Simulation summary

Task: estimate the RPBE at r2SCAN's lattice result for the vacancy-P pair (V_{Si}–P_{Si}) in 4H-SiC (4H host, defect with charge -1 and Cs point-group symmetry).
Answer: defect bond length d_P-C (shortest) 1.706 Å